| compound | space group | functional | energy of mixing from InSe and InS in the C2/m structure [meV/atom] |
|---|---|---|---|
| In2SeS | P1 | r²SCAN+D3(BJ) | 5.766 |